The (010) surface of Na3LiWO5 [P-1] (11.4 Å film) was studied in GAM, where its E_vac − E_CBM equals 1.37 eV.

Within PET-OMat-S (machine-learned potential), a neutral As-on-Ga antisite (site 1 of 6) in ordered GaAs0.625Sb0.375 [Pmm2, #25] (32-atom supercell, referenced to the pure elements) is found to have an E_form of 1.42 eV.

Within WC, CuMn3O4 [Fmmm, #69] is found to have a computed energy gap of 0.00 eV.

Within HSE12, Ti5O [C2/c] is found to have a computed energy gap of 0.00 eV.

Within r2SCAN meta-GGA, the (010) NiPt5Ge4 surface [Amm2, #38] (t_film = 5.2 Å) (remark: doubtful) is found to have a density of states N(E) averaged over approximately E_F ± 0.2 eV of 0.515 states/eV per atom.

A B substitutional on Ge in indium germanate (In2Ge2O7) [Fd-3m, #227] (1/8 substitution) was studied in r2SCAN meta-GGA, where its lattice parameter a equals 9.759 Å, its average of the 6 shortest interatomic distances from the doping site equals 2.115 Å and its relative variation of the volume per atom equals 0.624 %.

Within r2SCAN meta-GGA, Zn3AuBa2 [Fmmm, #69] is found to have a density of states N(E) averaged over approximately E_F ± 0.4 eV of 0.668 states/eV per atom.

Within DFT (PBEsol), the (101) ordered Mg0.8Zn0.2In surface [P4/mmm, #123] (t_film = 6.3 Å) is found to have a surface energy σ of 0.61 J/m2.

A Li substitutional on Ni in beta1-trinickel silicide (1/24 substitution) was studied in HSE06 hybrid DFT, where its density of states N(E) averaged over approximately E_F ± 0.4 eV equals 0.275 states/eV per atom.

Na substituting for K in KTiF2Cl2 [P4/mmm] (1 in 4) was studied in r2SCAN meta-GGA, where its lattice parameter a equals 3.918 Å, its lattice parameter c equals 8.172 Å, its average of the 8 shortest interatomic distances from the doping site equals 3.151 Å and its relative variation of the volume per atom equals -0.727 %.

Within r2SCAN meta-GGA, a Sn substitutional on In in Al5InN5As [P3m1, #156] (1/4 substitution) is found to have a density of states N(E) averaged over approximately E_F ± 0.4 eV of 0.075 states/eV per atom.

The (001) surface of YRe4Si2 [P42/mnm] (4.1 Å film) was studied in HSE12s, where its computed energy gap equals 0.00 eV.

Within PET-OMat-S (machine-learned potential), the neutral P vacancy (8-fold site) in Pd4Zr3P4 [Immm, #71] (33-atom supercell, referenced to the pure elements) is found to have an E_form of 2.07 eV.

Within DFT (PBEsol), the neutral Ga vacancy (site 1 of 4) in Ga9In2Mg [P4/mmm, #123] (simulation box of 24 atoms) is found to have a density of states N(E) averaged over approximately E_F ± 0.4 eV of 0.396 states/eV per atom.

Within MS-B86bl, the (110) AlPd2Y3 surface [P4/mmm, #123] (t_film = 9.8 Å) is found to have a density of states N(E) averaged over approximately E_F ± 0.2 eV of 0.588 states/eV per atom.

The neutral N vacancy (site 3 of 3) in ZrHf4C2N3 [I4mm, #107] (50-atom supercell, referenced to the pure elements) was studied in r2SCAN meta-GGA (remark: doubtful), where its E_form equals 3.61 eV.

Within DFT (PBEsol), the (11-20) CoLa2Si surface [R3m, #160] (t_film = 10.1 Å) is found to have a WF of 3.08 eV.

Within r2SCAN meta-GGA, the (10-10) GaCuMn surface [P-62m, #189] (t_film = 20.1 Å) is found to have a surface energy σ of 1.34 J/m2.

Within HISS, the (100) PdRhAs surface [P4/nmm, #129] (t_film = 9.6 Å) is found to have a density of states N(E) averaged over approximately E_F ± 0.2 eV of 0.283 states/eV per atom.

Within DFT-LDA, a neutral Se-on-S antisite in FeSeS [P21/c] (24-atom cell, from the pure elements) (remark: doubtful: it includes the strain energy of another functional's geometry) is found to have an E_form of 0.39 eV.

Within HSE06 hybrid DFT, Sn2Ti6O [Fm-3m, #225] is found to have a density of states N(E) averaged over approximately E_F ± 0.4 eV of 0.882 states/eV per atom.

Within PBEsol+DMFT, the neutral Zn vacancy in ZnRu2W [Fm-3m, #225] (simulation box of 32 atoms) is found to have a max. long-lived d moment (PM state) of 0.070 μ_B and a maximum instantaneous local moment of a d shell of 1.487 μ_B.

Within SevenNet-l3i5 (machine-learned potential), MgAuSb [F-43m] is found to have an isotropic aggregate V_P of 3.308 km/s, a polycrystalline transverse sound velocity of 1.305 km/s and a Debye temperature from elastic wave velocities of 153.8 K.

Within TASK, Pb substituting for Lu in LiLuC2O6 [R-3] (1 in 4) is found to have a net μ_spin per cell of 0.997 μ_B and a maximum local spin moment of 0.238 μ_B.

Within EAM (force field), CuAuPt4Co2 [P4mm, #99] is found to have a bulk modulus K of 213 GPa.

Within LDA+U, a (100) film of SnPb2S3 (film thickness ~8 Å, {110}-oriented with respect to the parent cubic axes, Zn in place of the outermost Pb) is found to have an E_vac − E_CBM of 4.55 eV.

Within r2SCAN meta-GGA, MnSrF6 [R-3m, #166] is found to have a net magnetic moment μ of 0.38 μB per atom.

Within PET-OMat-S (machine-learned potential), AlAg2Te3 [Cc, #9] is found to have a cell volume per atom of 31.5 A^3/atom.

Within r2SCAN meta-GGA, tantalum dioxyfluoride (TaO2F) [Imma, #74] is found to have a computed energy gap of 2.97 eV. When TaO2F (Pm-3m) is measured, the optical gap is 4.1 eV (powder, diffuse reflectance).

Within DFT (PBEsol), the neutral As vacancy in uranium arsenide (UAs) [Fm-3m, #225] (simulation box of 32 atoms) is found to have an average displacement of first-nearest-neighbor atoms away from the defect site of -0.141 Å and a largest displacement magnitude among host-lattice atoms of 0.141 Å.

the (100) AlNaSi surface [P4/nmm, #129] (t_film = 8.2 Å) was studied in r2SCAN meta-GGA, where its ionization potential (IP) equals 3.42 eV.

Within MS-PBEl, the (11-20) surface of Au2AgInSb [P3m1] (6.4 Å film) (remark: doubtful) is found to have a density of states N(E) averaged over approximately E_F ± 0.2 eV of 0.381 states/eV per atom.